## RhAl3S6 (R-3), uniaxial strain ε = -0.8% along [0001]
r2SCAN meta-GGA results
remark: without LO-TO splitting
highest Γ-point phonon frequency: 400 cm⁻¹

## YNbSe4 (C2/c), +2% biaxial strain in the (010) plane
r2SCAN meta-GGA results
remark: without LO-TO splitting
highest Γ-point phonon frequency: 273 cm⁻¹